First-principles data

formula & space group & lab value & theory & result \\
\hline
Ba2Os3IrB4 & P-4m2 & - & r2SCAN & ρ 9.81 g/cc; E_hull (compound itself excluded from the hull) -1 meV atom⁻¹; E_coh per atom 6.38 eV/atom; DOS at the Fermi level 0.52 per eV per atom \\
Hf8Ti3Ta5Al12 & Cmm2 & - & r2SCAN & ρ 9.41 g/cc; E_hull (compound itself excluded from the hull) -1 meV atom⁻¹; E_coh per atom 5.72 eV/atom; DOS at the Fermi level 0.41 per eV per atom \\
PbSiF6 & P42/mcm & - & r2SCAN+rVV10 & ρ 5.68 g/cc; E_hull (compound itself excluded from the hull) 39 meV atom⁻¹; E_coh per atom 4.78 eV/atom \\
Si2O(BO3)2 & #150 & - & r2SCAN & ρ 2.18 g/cc; E_hull (compound itself excluded from the hull) 38 meV atom⁻¹; E_coh per atom 6.55 eV/atom \\
parawollastonite-type CdSiO3 & - & density = 4.928 g/cm³ & r2SCAN+rVV10 & ρ 4.98 g/cc; E_hull (compound itself excluded from the hull) -4 meV atom⁻¹; E_coh per atom 5.34 eV/atom \\
Tc7N & R-3 & - & r2SCAN & ρ 11.01 g/cc; E_hull (compound itself excluded from the hull) 27 meV atom⁻¹; E_coh per atom 6.15 eV/atom; DOS at the Fermi level 0.77 per eV per atom \\
YTiN2 & #166 & - & r2SCAN & ρ 5.83 g/cc; E_hull (compound itself excluded from the hull) 120 meV atom⁻¹; E_coh per atom 6.43 eV/atom; DOS at the Fermi level 0.33 per eV per atom \\
Pb2SiS4 & #14 & density = 5.44 g/cm³ (monoclinic, directly measured density) & r2SCAN+rVV10 & ρ 5.43 g/cc; E_hull (compound itself excluded from the hull) -22 meV atom⁻¹; E_coh per atom 4.09 eV/atom \\
ScGeO & #129 & - & PBEsol & ρ 4.82 g/cc; E_hull (compound itself excluded from the hull) 74 meV atom⁻¹; DOS at the Fermi level 0.19 per eV per atom \\
Sb2S3 & #166 & Sb2S3 (Pnma): cohesive energy = 3.12 eV per atom (heats of formation); Sb2S3 (stibnite, Pnma): density = 4.63 g/cm³ (specific gravity of mineral) & r2SCAN+rVV10 & ρ 4.63 g/cc; E_hull (compound itself excluded from the hull) 76 meV atom⁻¹; E_coh per atom 3.21 eV/atom \\
Sc15Os5C19 & Cm & - & r2SCAN+rVV10 & ρ 6.74 g/cc; E_hull (compound itself excluded from the hull) 34 meV atom⁻¹; E_coh per atom 7.02 eV/atom; DOS at the Fermi level 0.31 per eV per atom \\
AlCrF6 & P312 & - & r2SCAN+U & ρ 3.88 g/cc \\
Mg3Ni4O8 & #166 & - & r2SCAN+U & ρ 5.03 g/cc; E_hull (compound itself excluded from the hull) 10 meV atom⁻¹ \\
Co5Be3GeSi & #160 & - & r2SCAN & ρ 7.40 g/cc; E_hull (compound itself excluded from the hull) 4 meV atom⁻¹; E_coh per atom 4.69 eV/atom; DOS at the Fermi level 0.19 per eV per atom \\
CuSe2 & Pa-3 & - & r2SCAN & ρ 6.38 g/cc; E_hull (compound itself excluded from the hull) 9 meV atom⁻¹; E_coh per atom 3.11 eV/atom; DOS at the Fermi level 0.57 per eV per atom \\
Ra4Ba2Hf5TiO18 & #164 & - & r2SCAN & ρ 9.16 g/cc; E_hull (compound itself excluded from the hull) 9 meV atom⁻¹; E_coh per atom 6.80 eV/atom \\
YBr2 & I4/mmm & - & r2SCAN+rVV10 & ρ 5.17 g/cc; E_hull (compound itself excluded from the hull) 130 meV atom⁻¹; E_coh per atom 4.23 eV/atom; DOS at the Fermi level 0.28 per eV per atom \\
Li2ZrMoO6 & R3 & - & r2SCAN+U & ρ 4.60 g/cc; E_hull (compound itself excluded from the hull) 93 meV atom⁻¹ \\
GeSi5As4 & #12 & - & r2SCAN & ρ 3.56 g/cc; E_hull (compound itself excluded from the hull) 37 meV atom⁻¹; E_coh per atom 3.93 eV/atom \\
AgHgBeInTe4 & #82 & - & r2SCAN & ρ 6.30 g/cc; E_coh per atom 2.65 eV/atom \\
ScAlCO & #186 & - & r2SCAN+rVV10 & ρ 3.59 g/cc; E_hull (compound itself excluded from the hull) -37 meV atom⁻¹; E_coh per atom 6.59 eV/atom \\
Na2MgZrS4 & #10 & - & r2SCAN & ρ 3.00 g/cc; E_hull (compound itself excluded from the hull) 11 meV atom⁻¹; E_coh per atom 4.36 eV/atom \\
GaGeO3 & #162 & - & r2SCAN & ρ 5.02 g/cc; E_hull (compound itself excluded from the hull) 59 meV atom⁻¹; E_coh per atom 4.85 eV/atom \\
ZrSiS & #129 & density = 4.96 g/cm³ (tetragonal, calculated from X-ray cell) & r2SCAN & ρ 4.90 g/cc; E_hull (compound itself excluded from the hull) -102 meV atom⁻¹; DOS at the Fermi level 0.12 per eV per atom \\